Simulation summary

| Compound | Space group | Case | Functional | Computed band gap Eg [eV] | measured |
|---|---|---|---|---|---|
| AlAgCs2F6 | Fm-3m, no. 225 | - | r2SCAN0 | 6.91 | - |
| GaBiCs2F6 | C2/m, no. 12 | - | HSE06 | 1.30 | - |
| VBr2 | P-3m1, no. 164 | - | r2SCAN+U+rVV10 | 3.01 | - |
| AgTlCs2F6 | Fm-3m, no. 225 | - | r²SCAN | 1.18 | - |
| K2PdSe2 | Immm | - | DD-r2SCANH with spin-orbit coupling | 2.03 | - |
| CuBiSe2 | R-3m, no. 166 | - | HSE06 | 0.59 | - |
| AlP2O5N | F222, no. 22 | - | DD-r2SCANH | 10.17 | - |
| YSb | P6_3/mmc, no. 194 | spin polarisation off | PBE | 0.00 | - |
| Na2YbHfF8 | I-4 | - | r²SCAN | 0.36 | - |
| AuCs4I3 | Pm-3m, no. 221 | - | HSE06 | 3.84 | - |
| orthorhombic RhLaO3 | - | - | PBE | 0.54 | band gap = 1.35 eV |
| RuKO3 | Pm-3m, no. 221 | - | HSE06 | 1.41 | - |
| MoTi4Si3 | I4/mcm, no. 140 | - | r²SCAN | 0.00 | - |
| PuNi3-type GdFe3 | R-3m | - | PBE | 0.00 | - |
| Bi2Ge3Te6 | R-3m, no. 166 | - | HSE06 | 0.93 | band gap = 0.24 eV (0 K) |
| Os2TiGe | Fm-3m | - | HSE06 | 0.59 | - |
| AlLi3P2 | Ibam, no. 72 | - | HSE06 | 2.14 | AlLi3P2 (orthorhombic, Cmce): band gap = 2.75 eV (approximate value) |
| CrCsCl3 | P3_121, no. 152 | - | r2SCAN+U | 0.46 | - |
| Sn2AgP2 | R-3m, no. 166 | - | rev-vdW-DF2 | 0.00 | - |
| Ni2SeI | Pmmn, no. 59 | - | r2SCAN+rVV10 | 0.00 | - |
| skutterudite CoAs3 | - | - | HSE06 | 0.62 | band gap = 0.18 eV (skutterudite, polycrystal, hot-pressed, resistivity) |
| Cu2B3PS4 | I-4m2, no. 119 | - | PBE | 0.40 | - |
| CuB6S3 | R-3 | - | HSE06 | 1.46 | - |
| Li2ZrN2 | R-3m | - | r²SCAN | 1.48 | - |
| TlV2O13I3 | Ima2, no. 46 | - | HSE06 | 2.66 | - |
| ZnAl2Te4 | C2/m | - | r2SCAN+rVV10 | 1.77 | - |
| SrSiF6 | Fm-3m, no. 225 | - | DD-r2SCANH with spin-orbit coupling | 14.04 | - |
| beta-TaON | P2_1/c, no. 14 | - | r²SCAN | 2.35 | band gap = 2.5 eV (approximate value) |
| LiRbS | P4/nmm, no. 129 | - | HSE06 | 3.84 | - |
| ZnMg2N2 | P4_2/nmc, no. 137 | - | HSE06 | 1.53 | - |
| gamma-AlO2H | Cmc2_1, no. 36 | - | HSE06 | 7.34 | - |
| PbCs2Cl6 | Fm-3m, no. 225 | - | an optimally tuned hybrid with spin-orbit coupling | 3.84 | - |